## amorphous Ga2O3, O atom (bonded to 3 Ga; 2.65 Å from the defect) at an O vacancy holding one H (charge -1; as H on metal; the missing O was bonded to 3 Ga; nearest metals Ga at 1.6 Å, Ga at 1.9 Å, Ga at 2.1 Å, Ga at 3.2 Å and Ga at 3.4 Å)
r2SCAN meta-GGA results
remark: such values missed their lab check; a learned potential made the glass; metals trap two of the electrons
¹⁷O quadrupole coupling C_Q (eQV_zz/h): 5.17 MHz
ηQ: 0.17

## amorphous In-Zn oxide (In:Zn = 5:1), O atom (bonded to 3 In; to 4 In without the defect; 2.90 Å from the defect) at an O vacancy (charge +2; the missing O was bonded to 2 In and 1 Zn; nearest metals Zn at 2.1 Å, In at 2.5 Å, In at 2.5 Å, Zn at 2.6 Å and In at 3.4 Å)
r2SCAN meta-GGA results
remark: such values missed their lab check; a learned potential made the glass
¹⁷O quadrupole coupling C_Q (eQV_zz/h): 3.67 MHz
ηQ: 0.51

## In-Ga-Zn oxide (amorphous, 2:1:3 metal atomic ratio), O atom (bonded to 2 In, 1 Ga and 1 Zn; 3.04 Å from the defect) at an O vacancy (charge 0; the missing O was bonded to 2 In, 1 Ga and 1 Zn; nearest metals In at 1.7 Å, Zn at 1.9 Å, Ga at 2.1 Å, In at 2.7 Å and Zn at 3.7 Å)
HSE06 on r2SCAN geometries results
remark: such values missed their lab check; a learned potential made the glass
¹⁷O quadrupole coupling C_Q (eQV_zz/h): -3.79 MHz

## In-Ga-Zn oxide (amorphous, 1:1:4 metal atomic ratio), O atom (bonded to 2 Ga and 1 Zn; 3.16 Å from the defect) at an O vacancy (charge +2; the missing O was bonded to 1 Ga and 2 Zn; nearest metals Zn at 2.1 Å, Zn at 2.3 Å, Ga at 2.9 Å, Zn at 3.1 Å and Zn at 3.2 Å)
HSE06 on r2SCAN geometries results
remark: such values missed their lab check; a learned potential made the glass
¹⁷O quadrupole coupling C_Q (eQV_zz/h): 4.70 MHz

## am-In2O3, O atom (bonded to 3 In; to 4 In without the defect; 3.65 Å from the defect) at an O vacancy (charge 0; the missing O was bonded to 4 In; nearest metals In at 2.0 Å, In at 2.1 Å, In at 2.3 Å, In at 2.8 Å and In at 3.4 Å)
r2SCAN meta-GGA results
remark: such values missed their lab check; a learned potential made the glass; the structure isn't a minimum in HSE06; it may ionize in a larger cell
¹⁷O quadrupole coupling C_Q (eQV_zz/h): 5.33 MHz
ηQ: 0.14

## a-InZnO (In:Zn = 1:1), O atom (bonded to 3 In; 2.56 Å from the defect) at interstitial H (charge -1; as a hydroxyl; nearest metals Zn at 2.5 Å, In at 2.6 Å, In at 2.8 Å, Zn at 2.8 Å and In at 3.5 Å)
HSE06 on r2SCAN geometries results
remark: such values missed their lab check; a learned potential made the glass; it may ionize in a larger cell; metals trap two of the electrons, and in HSE06 such forms are almost never as stable as charge +1; includes a lasting rearrangement of the glass
¹⁷O quadrupole coupling C_Q (eQV_zz/h): 6.25 MHz

## In-Ga-Zn oxide (amorphous, 1:4:1 metal atomic ratio), O atom (bonded to 1 In, 1 Ga and 1 Zn; 1.69 Å from the defect) at interstitial H (charge +1; as a hydroxyl; nearest metals Ga at 2.2 Å, Zn at 2.4 Å, Ga at 2.7 Å, In at 2.8 Å and In at 2.9 Å)
r2SCAN meta-GGA results
remark: such values missed their lab check; a learned potential made the glass
¹⁷O quadrupole coupling C_Q (eQV_zz/h): -4.03 MHz
ηQ: 0.48

## a-InZnO (In:Zn = 2:1), O atom (bonded to 3 In; 2.80 Å from the defect) at an O vacancy with one H 2.7 Å away (charge -1; as H on metal; the missing O was bonded to 3 In and 1 Zn; the metals nearest to the vacant site are In at 1.5 Å, In at 2.1 Å, Zn at 2.2 Å, In at 2.4 Å and In at 3.7 Å)
HSE06 on r2SCAN geometries results
remark: such values missed their lab check; a learned potential made the glass; it may ionize in a larger cell; metals trap two of the electrons, and in HSE06 such forms are almost never as stable as charge +1
¹⁷O quadrupole coupling C_Q (eQV_zz/h): 4.23 MHz

## In-Ga-Zn oxide (amorphous, 3:2:1 metal atomic ratio), O atom (bonded to 3 In and 1 Zn at 2.11 to 2.15 Å), sample 4, generated by quenching, no defect introduced
HSE06 on r2SCAN geometries results
remark: such values missed their lab check; a learned potential made the glass
¹⁷O quadrupole coupling C_Q (eQV_zz/h): 3.06 MHz

## In-Ga-Zn oxide (amorphous, 5:1:6 metal atomic ratio), O atom (of a hydroxyl; neighbours In at 2.18 Å (which has 5 O), In at 2.26 Å (6 O), In at 2.26 Å (6 O); H at 1.032 Å; 1.03 Å from the defect) at interstitial H (charge +1; as a hydroxyl; nearest metals In at 2.4 Å, Zn at 2.5 Å, In at 2.6 Å, In at 2.7 Å and In at 3.0 Å)
LAK on r2SCAN geometries results
remark: such values missed their lab check; a learned potential made the glass
¹⁷O quadrupole coupling C_Q (eQV_zz/h): 4.42 MHz
ηQ: 0.63

## amorphous Ga-Zn oxide (Ga:Zn = 1:1), O atom (bonded to 2 Ga and 1 Zn; 3.78 Å from the defect) at an O vacancy holding two H (charge 0; as two H on metals; the missing O was bonded to 2 Ga and 1 Zn; nearest metals Ga at 1.7 Å, Ga at 2.9 Å, Ga at 3.1 Å, Zn at 3.6 Å and Ga at 3.7 Å)
HSE06 on r2SCAN geometries results
remark: such values missed their lab check; a learned potential made the glass; includes a lasting rearrangement of the glass
¹⁷O quadrupole coupling C_Q (eQV_zz/h): 5.44 MHz

## In-Ga-Zn oxide (amorphous, 4:1:1 metal atomic ratio), O atom (bonded to 2 In and 1 Ga at 1.89 to 2.14 Å), sample 5, generated by quenching, no defect introduced
HSE06 on r2SCAN geometries results
remark: such values missed their lab check; a learned potential made the glass
¹⁷O quadrupole coupling C_Q (eQV_zz/h): 5.15 MHz

## a-InGaO (In:Ga = 2:1), O atom (bonded to 4 In; 2.59 Å from the defect) at an O vacancy holding two H (charge 0; as two H on metals; the missing O was bonded to 4 In; nearest metals In at 2.2 Å, In at 2.2 Å, In at 2.3 Å, In at 2.4 Å and Ga at 3.7 Å)
LAK on r2SCAN geometries results
remark: such values missed their lab check; a learned potential made the glass
¹⁷O quadrupole coupling C_Q (eQV_zz/h): 2.07 MHz

## amorphous In-Ga-Zn oxide (In:Ga:Zn = 3:1:2), O atom (bonded to 4 In; 3.81 Å from the defect) at an O vacancy (charge +2; the missing O was bonded to 1 In, 2 Ga and 1 Zn; nearest metals Zn at 2.2 Å, Ga at 2.3 Å, Ga at 2.4 Å, In at 2.5 Å and Zn at 3.4 Å)
LAK on r2SCAN geometries results
remark: such values missed their lab check; a learned potential made the glass
¹⁷O quadrupole coupling C_Q (eQV_zz/h): -2.06 MHz

## In-Ga-Zn oxide (amorphous, 1:2:1 metal atomic ratio), O atom (bonded to 3 In and 1 Ga; 3.16 Å from the defect) at interstitial H (charge +1; as a hydroxyl; nearest metals Zn at 2.3 Å, In at 2.4 Å, Ga at 2.6 Å, In at 2.6 Å and Ga at 2.8 Å)
HSE06 on r2SCAN geometries results
remark: such values missed their lab check; a learned potential made the glass
¹⁷O quadrupole coupling C_Q (eQV_zz/h): -2.22 MHz

## am-InGaZnO4, O atom (bonded to 2 In and 2 Zn; 3.30 Å from the defect) at interstitial H (charge +1; as a hydroxyl; nearest metals In at 2.5 Å, Zn at 2.5 Å, Zn at 2.5 Å, Ga at 2.8 Å and Zn at 3.1 Å)
r2SCAN meta-GGA results
remark: such values missed their lab check; a learned potential made the glass
¹⁷O quadrupole coupling C_Q (eQV_zz/h): 3.18 MHz
ηQ: 0.81

## a-InZnO (In:Zn = 1:5), O atom (bonded to 1 In and 3 Zn at 1.94 to 2.17 Å), sample 5, generated by quenching, no defect introduced
HSE06 on r2SCAN geometries results
remark: such values missed their lab check; a learned potential made the glass
¹⁷O quadrupole coupling C_Q (eQV_zz/h): 2.03 MHz

## In-Ga-Zn oxide (amorphous, 2:3:1 metal atomic ratio), O atom (bonded to 2 Ga and 1 Zn; to 1 In, 1 Ga and 1 Zn without the defect; 3.40 Å from the defect) at an O vacancy with one H 3.9 Å away (charge -1; as H on metal; the missing O was bonded to 1 In, 2 Ga and 1 Zn; the metals nearest to the vacant site are Zn at 1.5 Å, Ga at 1.8 Å, Ga at 2.1 Å, Zn at 2.6 Å and In at 3.6 Å)
HSE06 on r2SCAN geometries results
remark: such values missed their lab check; a learned potential made the glass; metals trap two of the electrons, and in HSE06 such forms are almost never as stable as charge +1
¹⁷O quadrupole coupling C_Q (eQV_zz/h): 5.18 MHz

## In-Ga-Zn oxide (amorphous, 10:1:1 metal atomic ratio), O atom (bonded to 2 In and 1 Zn; 3.24 Å from the defect) at an O vacancy holding one H (charge -1; as H on metal; the missing O was bonded to 4 In; nearest metals In at 2.0 Å, In at 2.0 Å, In at 2.5 Å, In at 2.5 Å and Zn at 3.4 Å)
HSE06 on r2SCAN geometries results
remark: such values missed their lab check; a learned potential made the glass; it may ionize in a larger cell; metals trap two of the electrons, and in HSE06 such forms are almost never as stable as charge +1
¹⁷O quadrupole coupling C_Q (eQV_zz/h): 4.41 MHz

## a-InGaO (In:Ga = 1:1), O atom (bonded to 2 In and 1 Ga at 1.92 to 2.15 Å), sample 6, generated by quenching, no defect introduced
r2SCAN meta-GGA results
remark: such values missed their lab check; a learned potential made the glass
¹⁷O quadrupole coupling C_Q (eQV_zz/h): 3.86 MHz
ηQ: 0.34

## amorphous In-Ga oxide (In:Ga = 1:2), O atom (bonded to 3 Ga; to 1 In and 3 Ga without the defect; 2.53 Å from the defect) at an O vacancy (charge 0; the missing O was bonded to 3 Ga; nearest metals Ga at 1.6 Å, Ga at 1.7 Å, Ga at 2.3 Å, Ga at 2.9 Å and Ga at 3.1 Å)
r2SCAN meta-GGA results
remark: such values missed their lab check; a learned potential made the glass
¹⁷O quadrupole coupling C_Q (eQV_zz/h): 4.57 MHz
ηQ: 0.66

## In-Ga-Zn oxide (amorphous, 1:3:6 metal atomic ratio), O atom (neighbours Zn at 1.90 Å (which has 3 O), Zn at 1.97 Å (4 O), Zn at 2.02 Å (4 O), Zn at 2.05 Å (4 O); 2.74 Å from the defect) at an O vacancy (charge +2; the missing O was bonded to 1 Ga and 3 Zn; nearest metals Zn at 2.3 Å, Zn at 2.5 Å, Zn at 2.6 Å, Ga at 2.8 Å and Zn at 3.2 Å)
r2SCAN meta-GGA results
remark: such values missed their lab check; a learned potential made the glass; includes a lasting rearrangement of the glass
¹⁷O quadrupole coupling C_Q (eQV_zz/h): 3.64 MHz
ηQ: 0.24

## a-GaZnO (Ga:Zn = 5:1), O atom (bonded to 2 Ga and 1 Zn; 3.45 Å from the defect) at an O vacancy holding one H (charge -1; as H on metal; the missing O was bonded to 3 Ga; nearest metals Ga at 1.6 Å, Ga at 1.7 Å, Ga at 2.2 Å, Ga at 3.2 Å and Ga at 3.3 Å)
HSE06 on r2SCAN geometries results
remark: such values missed their lab check; a learned potential made the glass; metals trap two of the electrons; the sign means little, as η is near 1
¹⁷O quadrupole coupling C_Q (eQV_zz/h): -4.70 MHz

## a-GaZnO (Ga:Zn = 2:1), O atom (bonded to 2 Ga and 1 Zn at 1.85 to 2.02 Å), sample 4, generated by quenching, no defect introduced
HSE06 on r2SCAN geometries results
remark: such values missed their lab check; a learned potential made the glass
¹⁷O quadrupole coupling C_Q (eQV_zz/h): 4.92 MHz